Calculated properties

Task: estimate the r2SCAN result for tetragonal Bi2Au2K [I4/mmm, #139] (no spin).
Answer: density 9.59 g/cm³, cohesive energy 2.53 eV/atom and states at Fermi level 0.371 per eV per atom

Q: What does r2SCAN give for tetragonal TiPbO3 (remark: no self-trapped carrier was found)?
A: The electron self-trapping energy is 0.00 eV and the self-trapping energy of an electron on a metal or metalloid is 0.00 eV.

Task: estimate the r2SCAN result for orthorhombic Sc4BS3 [Cmmm, #65].
Answer: formation energy -1.79 eV per atom

Task: estimate the the study of a defect (r2SCAN, against HSE06's band edges) result for interstitial Li in Sr3Ga3Ge2SbO14 [P321].
Answer: defect's formation energy in mid-gap, under the growth that favours it 0.14 eV and interstitial's formation energy in mid-gap, from its element -1.98 eV